Simulation summary

formula, space group, method, result
Li₃Mg₅SnAs₃, R3m, r²SCAN shifted to the HSE06 gap, no(589 nm) 3.61; refractive index n in the crystallographic c direction at λ = 589 nm 3.44
LiCd₂InSe₄, Cm, r²SCAN+rVV10 shifted to the HSE06 gap, refractive index along the b axis at 589 nm 2.56; refractive index n for 589 nm light polarised at 10° to the c axis 2.61; refractive index for 589 nm light polarised at an angle of 18° to the a-axis 2.66
C₇H₇IO₂, P2₁, r²SCAN+rVV10 shifted to the HSE06 gap, refractive index n for 589 nm light polarised at 29° to the c axis 1.77; refractive index for 589 nm light polarised at an angle of 41° to the a-axis 1.87; refractive index along the b axis at 589 nm 2.05
ZnN₂F₂, P-3m1, r²SCAN+rVV10 shifted to the HSE06 gap, no(589 nm) 1.43; refractive index n in the crystallographic c direction at λ = 589 nm 1.54
CsGaS₂-mC16, -, r²SCAN+rVV10 shifted to the HSE06 gap, n(589 nm) for E ⊥ bc 2.01; refractive index along the b axis at 589 nm 2.01; refractive index n in the crystallographic c direction at λ = 589 nm 2.13
PbCrPa₂O₈, Cmmm, r²SCAN shifted to the HSE06 gap, real part of the refractive index for E ∥ a at 589 nm 2.71; refractive index along the b axis at 589 nm 1.73; refractive index n in the crystallographic c direction at λ = 589 nm 0.86
gallium arsenate, I4₁md, r²SCAN shifted to the HSE06 gap, no(589 nm) 2.03; refractive index n in the crystallographic c direction at λ = 589 nm 2.07
KLiPuBr₆, P-31c, r²SCAN+rVV10 shifted to the HSE06 gap, no(589 nm) 1.97; refractive index n in the crystallographic c direction at λ = 589 nm 1.89
SrAl₂Te₂Se₂, Cccm, r²SCAN+rVV10 shifted to the HSE06 gap, real part of the refractive index for E ∥ a at 589 nm 2.67; refractive index along the b axis at 589 nm 2.60; refractive index n in the crystallographic c direction at λ = 589 nm 2.40
Fr₂LiAsO₄, Cmc2₁, r²SCAN shifted to the HSE06 gap, real part of the refractive index for E ∥ a at 589 nm 1.74; refractive index along the b axis at 589 nm 1.73; refractive index n in the crystallographic c direction at λ = 589 nm 1.73
SrGa₂(P₂O₇)₂, P-1, r²SCAN shifted to the HSE06 gap, refractive index for 589 nm light polarised at an angle of 26° to the a-axis 1.65; refractive index n for 589 nm light polarised at 37° to the c axis 1.66; principal refractive index at 589 nm (36° from b) 1.66
Sr₃LaMn₂Ti₂O₁₂, P1, r²SCAN+U shifted to the HSE06 gap, refractive index n for 589 nm light polarised at 37° to the c axis 2.39; refractive index for 589 nm light polarised at an angle of 49° to the a-axis 2.48; principal refractive index at 589 nm (44° from b) 3.08
Rb3Pm2TmTe6, C2/m, r²SCAN+rVV10 shifted to the HSE06 gap, index of refraction at 589 nm for light polarized perpendicular to the ab-plane 2.58; refractive index along the b axis at 589 nm 2.88; real part of the refractive index for E ∥ a at 589 nm 2.88
CsRbSnF4, I4mm, r²SCAN+rVV10 shifted to the HSE06 gap, no(589 nm) 1.66; refractive index n in the crystallographic c direction at λ = 589 nm 1.60
Na₂LiPS₄, I-42m, r²SCAN shifted to the HSE06 gap, no(589 nm) 2.14; refractive index n in the crystallographic c direction at λ = 589 nm 2.20
GaIrS₃, P2₁/m, r²SCAN+rVV10 shifted to the HSE06 gap, refractive index n for 589 nm light polarised at 30° to the c axis 2.96; refractive index along the b axis at 589 nm 3.20; refractive index for 589 nm light polarised at an angle of 38° to the a-axis 3.42